r2SCAN+D3(BJ)+SOC run on C5H7I2N5 (Pnma) (remark: doubtful) finished: hole mass (harmonic mean over directions) = 4.217 m_e
r2SCAN+rVV10 run on Ti4SiC5 (R3m) finished: density of states within about 0.2 eV of the Fermi level = 0.582 states/eV per atom
DFT (PBEsol) run on MnFePdNi5 (Amm2) finished: calculated band gap = 0.0 eV
rev-vdW-DF2 run on Hf2VS6 (R-3), at 2 GPa finished: reflectance at 589 nm = 37.52 %, refractive index at 589 nm = 2.926, refractive index at 193 nm = 2.244, extinction coefficient at 193 nm = 1.604
hybrid DFT (HSE06) run on IrAl8 (I4/mmm), at p = 10 GPa finished: volume = 14 Å³ per atom
BEEF-vdW run on C6Cl8O4 (P-1), at p = 3 GPa finished: calculated smallest direct gap = 2.366 eV
vdW-DF2 run on CoSi4O10 (P4/ncc) finished: largest spin moment on one atom = 1.979 μB
SOGGA run on In2Cu2Hf2Se5S (Pm) finished: calculated band gap = 0.3 eV